Simulation summary

Calculations on a (11-20)-oriented ZrSrPI surface (R3m, #160) (8.1-Å-thick slab) with v2-sregTM (remark: doubtful: the gap is so narrow that the bands may be crossed or inverted) yield a computed smallest direct gap of 0.096 eV.

Calculations on a (010)-oriented HgCd<sub>2</sub>Te<sub>3</sub> surface (Cc, #9) (13.8-Å-thick slab) with r²SCAN yield a computed smallest direct gap of 1.214 eV.

Calculations on an atomically thin sheet of GeSb<sub>2</sub>Te<sub>4</sub> (Pbam, #55) (2-layer slab) with HSE06 yield a computed smallest direct gap of 1.211 eV.

With r²SCAN+D4, we obtain for a (010)-oriented InNa<sub>5</sub>O<sub>4</sub> surface (Pmmn, #59) (3.8-Å-thick slab) a computed smallest direct gap of 1.256 eV.

With HSE06, we obtain for a (10-10)-oriented Zn<sub>2</sub>Cd<sub>3</sub>MgS<sub>6</sub> surface (P31m, #157) (12.0-Å-thick slab) a computed smallest direct gap of 3.140 eV.

With r²SCAN+D3(BJ), we obtain for monoclinic ZnHgBe2Se4 (Cm, No. 8) a computed smallest direct gap of 1.591 eV.

With HSE06, we obtain for CdPb<sub>3</sub>S<sub>2</sub>Se<sub>2</sub> (R-3m, #166) a computed smallest direct gap of 1.081 eV.

With vdW-DF2, we obtain for an atomically thin sheet of BiSF (Pnma, #62) (2-layer slab) a computed smallest direct gap of 2.059 eV.

Calculations on a (11-20)-oriented Nb<sub>2</sub>Li<sub>2</sub>Se<sub>3</sub>S surface (P3m1, #156) (5.2-Å-thick slab) with r²SCAN+D3(BJ)-ATM (remark: doubtful: the gap is so narrow that the bands may be crossed or inverted) yield a computed smallest direct gap of 0.161 eV.

With HSE06, we obtain for a (100)-oriented Sn<sub>2</sub>Pt<sub>2</sub>NbSc surface (Pmn2<sub>1</sub>, #31) (8.8-Å-thick slab) a computed smallest direct gap of 0.271 eV.

With HSE06, we obtain for a (010) film of CaMgO2 (about 9 Å thick, with Cd for the outermost Mg) a computed smallest direct gap of 3.910 eV.

With HSE12s, we obtain for a (100)-oriented CdCaBaSb<sub>2</sub> surface (Cmc2<sub>1</sub>, #36) (9.4-Å-thick slab) a computed smallest direct gap of 1.146 eV.

With HISS+SOC, we obtain for a (100)-oriented TiCs<sub>2</sub>ClBr<sub>5</sub> surface (I4mm, #107) (14.9-Å-thick slab) a computed smallest direct gap of 3.237 eV.

Calculations on a (010)-oriented Al<sub>2</sub>In<sub>2</sub>PSb<sub>3</sub> surface (Cm, #8) (8.7-Å-thick slab) with HSE06 yield a computed smallest direct gap of 1.845 eV.

Calculations on an atomically thin sheet of Au<sub>2</sub>BrI (P4<sub>2</sub>cm, #101) (2-layer slab) with HSE06+D3(BJ) yield a computed smallest direct gap of 2.375 eV.

With r²SCAN+D3(BJ), we obtain for a sheet of SnSe5 (C2/m) (1 layer) a computed smallest direct gap of 1.211 eV.

With HSE06, we obtain for a (11-20)-oriented CdS surface (R3m, #160) (6.2-Å-thick slab) a computed smallest direct gap of 2.839 eV. In experiments on bulk CdS (P63mc), the band gap is 2.4 eV (295 K).

With HISS, we obtain for Cd<sub>3</sub>S<sub>2</sub>Te (P6<sub>3</sub>mc, #186) a computed smallest direct gap of 1.157 eV.

Calculations on SnP2O6F2 (P-3) with rev-vdW-DF2 yield a computed smallest direct gap of 4.518 eV.

With TPSS, we obtain for Ba<sub>2</sub>SH<sub>2</sub> (P-3m1, #164) a computed smallest direct gap of 2.835 eV.

Calculations on NaLiZnSe2 (C2/m) with r²SCAN+rVV10+SOC yield a computed smallest direct gap of 2.184 eV.

With HSE06, we obtain for a (010)-oriented BaSI surface (C2/m, #12) (6.4-Å-thick slab) a computed smallest direct gap of 3.232 eV.

Calculations on a (110)-oriented ZrTl<sub>2</sub>Br<sub>6</sub> surface (C2/m, #12) (11.9-Å-thick slab) with PBEsol (remark: doubtful: the cells may differ in a second way, such as a distortion that only some of them made, so their differences needn't come from the stated change) yield a computed smallest direct gap of 2.612 eV.

Calculations on trirutile Ta<sub>2</sub>ZnO<sub>6</sub> with HSE06 yield a computed smallest direct gap of 4.434 eV. As measured, Ta2ZnO6 (Pbcn) has a band gap of 4.36 eV.